First-principles data

Within r²SCAN, Cu2InGaS4 [I-4, No. 82] (-1% biaxial strain in the (001) plane) is found to have a computed smallest direct gap of 0.673 eV.
ScIn3O6 [R3, No. 146] (-2% uniaxial strain along [11-20]) was studied in LDA, where its computed smallest direct gap equals 2.400 eV.
K3Cu3As2 [R-3m] (-1.5% biaxial strain in the (0001) plane) was studied in HSEsol, where its computed smallest direct gap equals 2.050 eV.
Rb2KBiF6 [Fm-3m] was studied in PBEsol, where its computed smallest direct gap equals 4.781 eV.
Within HSE03, LuScSi2O7 [C2, No. 5] is found to have a computed smallest direct gap of 6.440 eV.
HfGe2N4 [Pm, No. 6] was studied in HSE06@PBE, where its computed smallest direct gap equals 2.546 eV.
Within PBE, Zr2PbSiO8 [I-4, No. 82] is found to have a computed smallest direct gap of 2.141 eV.
Mg2SnGeN4 [Pc, No. 7] (-0.75% biaxial strain in the (100) plane) was studied in mBJ, where its computed smallest direct gap equals 2.979 eV.